{"formula": "clean ruthenium (0001) surface", "case": "reaction [C4H11O3P]* + Ru(dmbd)(CO)3 → [C4H11O3P]Ru(dmbd)(CO)2* + CO (Ru(dmbd)(CO)3 = tricarbonyl(2,3-dimethylbutadiene)ruthenium) at a full inhibitor layer of butylphosphonic acid (bound by BuPO3H2 → PC4H10O3* + ½ H2; 5.7 per nm²), less one molecule per cell,, in-plane cell area 1.57 nm²", "xc": "r2SCAN+rVV10", "remark": "a spectator ligand has slipped on or left its metal; the reference layer relaxed to a lower form", "QTAIM charge of the reacting O atom at the transition state [e]": -1.46, "QTAIM charge of the reacting Ru atom at the transition state [e]": 0.90, "QTAIM charge of the reacting C atom at the transition state [e]": 1.12}
{"formula": "a-SiO2 (4.1 OH/nm²)", "case": "reaction O-H* + HfCp2Cl2 → O-Hf(C5H5)2Cl* + HCl (HfCp2Cl2 = dichlorobis(cyclopentadienyl)hafnium) at a full inhibitor layer of acetic acid (bound by AcOH + OH* → C2H3O2* + H2O; 3.4 per nm²), less one molecule per cell,, in-plane cell area 1.45 nm²", "xc": "r2SCAN+rVV10", "remark": "an unconfirmed saddle; one patch of a glass that a learned potential made; the slab has a lower form", "QTAIM charge of the reacting O atom at the transition state [e]": -1.49, "QTAIM charge of the reacting H atom at the transition state [e]": 0.49, "QTAIM charge of the reacting Hf atom at the transition state [e]": 2.31, "QTAIM charge of the reacting Cl atom at the transition state [e]": -0.55}